Calculated properties

r2SCAN predicts that an O vacancy near the interface of Al2O3 on Si(001) (5.4 Å into the amorphous Al2O3 from interface 1, the upper (001) face of Si against Al2O3, at a site bonded to 4 Al) (remark: one site in one model; not converged with the cell's size; a lower structure may be missing; the same calculation in HSE06 missed its lab check) has an effective correlation energy U (negative for negative-U behavior), charge state +1 of -0.83 eV. RPBE-D3//r²SCAN+rVV10 predicts that the SiH4/anatase TiO2(001) adsorption system with a bare substrate (coverage 0.78 per nm², reacted: split into SiH3 (on O) and H (on Ti), 1 Si-H bond opened) (remark: not checked against measurements; the real surface's reconstruction is left out; other products may be lower) has a ΔE_ads, reactive, from the gas phase (exothermic < 0) of -1.06 eV. HSE06 on r²SCAN geometries gives a Zn atom (neighbours O at 1.98, 2.02, 2.03 and 2.26 Å; H at 1.71 Å; nearest metal Zn at 3.05 Å; 1.71 Å from the defect) at an O vacancy holding two H (charge +1; as two H on metals; the missing O was bonded to 1 In and 3 Zn; nearest metals Zn at 1.7 Å, In at 1.9 Å, Zn at 2.2 Å, Zn at 2.7 Å and In at 3.2 Å) in In-Zn-O in the amorphous phase (In:Zn at. ratio 1:2) (remark: a learned potential made the glass; the isotropic part lacks core polarization; this form is never the stable one in HSE06) a ⁶⁷Zn isotropic hf coupling of -8.5 MHz, a ⁶⁷Zn hyperfine coupling Axx (smallest-magnitude principal value) of 2.1 MHz, an intermediate-magnitude ⁶⁷Zn A-tensor principal component of -11.9 MHz and a largest-magnitude principal value of the ⁶⁷Zn hyperfine tensor of -15.7 MHz. r2SCAN gives an O atom (bonded to 1 In, 1 Ga and 1 Zn; 3.98 Å from the defect) at interstitial H (charge +1; as a hydroxyl; nearest metals Ga at 2.5 Å, Zn at 2.5 Å, Zn at 2.5 Å, Zn at 2.6 Å and Ga at 3.0 Å) in InGaZnO4 with an amorphous structure (remark: such values missed their lab check; a learned potential made the glass) a ¹⁷O NMR quadrupolar coupling parameter C_Q of 3.89 MHz and a ηQ of 0.47. transition-state theory on r²SCAN+rVV10 predicts that bis(cyclopentadienyl)dihydridomolybdenum adsorbed on amorphous MoO3 slab with a surface OH density of 4.1 per nm², modeling the native oxide on molybdenum (1.46 nm² cell, gas at 10 Pa) (remark: not checked against measurements; one patch of a glass that a learned potential made) has a log10(θ) at adsorption-desorption equilibrium for the intact molecule, 250 °C, reactions ignored of 0.0. LDA predicts that AlN (wurtzite), Mg content 4.17% and Si content 4.17% of cation sites (stress-free, one quasi-random Al44Mg2Si2N48 cell, single domain) (remark: not checked against measurements) has a C11 of 389 GPa, a C12 of 142 GPa, a C13 of 112 GPa, a C33 of 364 GPa and a C44 of 114 GPa. HSE06-D3(BJ)//r²SCAN+rVV10 predicts that the reaction O-H* + SiH3(NiPr2) → O-SiH2(NiPr2)* + H2 (first ligand exchange) on amorphous SiO2 with a surface OH density of 4.1 nm⁻² (1.45 nm² cell) (remark: r2SCAN+rVV10 missed its lab check on barriers; includes a rearrangement after desorption; one patch of a glass that a learned potential made) has an overall energy barrier including desorption (largest rise from any state to a subsequent one) of 1.45 eV. r2SCAN predicts that a vacancy–H defect pair (V_{O}–H_{i}) in bixbyite In2O3 (charge +1, atom: O with 4 In at 2.11 to 2.28 Å, 2.7 Å from the defect) (remark: the H fills the vacancy) has a ground-state Bader charge of O of -1.27 e and a Bader charge difference Δq of O (defective minus pristine crystal) of 0.02 e. RPBE ΔSCF on r²SCAN+rVV10 geometries gives a C atom (bonded to H and 2 C, and to Mo of the surface; C-C 1.43 to 1.45 Å, C-surface Mo 2.20 Å; one of 2 alike) of intact adsorbed pyridine on Mo(110) (clean surface) (coverage 0.89 per nm²) (remark: not checked against measurements) a core-level C 1s binding-energy shift (relative to C bonded to H and 2 C in gaseous pyridine, 1.39 and 1.39 Å from its heavy neighbours, after adding the adsorbate-free surface's work function) of -2.18 eV. RPBE on rescaled rev-vdW-DF2 geometries predicts that the (112) slab of tetragonal WSi2 with one Cl atom substituted at the W site 5.1 Å below its Si-terminated surface (Cl relaxes off the site) (remark: the same calculation in rev-vdW-DF2 missed its lab check on pure metals) has a formation energy of substitutional Cl on the W site relative to HCl(g) − 1/2 H2(g) and W(s) of 6.59 eV. ωB97M-V//r²SCAN+rVV10 predicts that the etch step (*Si)3SiH + H2O(g) + NH3(g) → (*Si)3Si(OH) + H2(g) + NH3(g) (H2O replacing H, with NH3 as the proton's relay) on Si(111) with one H on each top Si atom (1.15 nm² cell) (remark: r2SCAN+rVV10 missed its lab check on barriers; a higher saddle may lie on the way; the saddle covers only part of the step) has an energy barrier from the adsorbed state of 1.02 eV, a TS energy relative to separated reactants of 0.48 eV and an Ea,rev (from the adsorbed products) of 1.26 eV. RPBE//r²SCAN+rVV10 gives the reaction HfCp(NMe2)3 → Hf(C5H5)(NMe2)2* + NMe2* (HfCp(NMe2)3 = (cyclopentadienyl)tris(dimethylamido)hafnium) on bare W(110) (1.13 nm² cell) (remark: r2SCAN+rVV10 missed its lab check on barriers; crowded by its periodic images) a TS energy relative to separated reactants of 1.01 eV.